Simulation summary

* FeCo2Pt (Pmmm), (110) surface, 4.2 Å film: r2SCAN work function Φ 5.00 eV
* AlN (Fm-3m), (110) surface, 4.3 Å film: SCAN work function Φ 4.50 eV; vs measured: AlN (P63mc): work function = 4.7 eV